Simulation summary

formula & space group & system & functional & remark & ¹⁷⁷Hf isotropic hyperfine parameter a$_{iso}$ [MHz] & axial part (A∥ − A$_{iso}$)/2 of the ¹⁷⁷Hf hyperfine tensor [MHz] \\
\hline
HfO$_2$ & Pca2$_1$, no. 29 & V$_\text{Hf}$ defect, charge -3, spin 1/2, about C1 symmetry, nucleus: Hf with 7 O at 2.02 to 2.24 Å, 2.11 Å from the atom with the most spin & DD-PBE0 on HSE06 geometries & this charge is never the stable one; the electron may be partly the host's own; the isotropic part lacks core polarization & -20.5 & 1.06 \\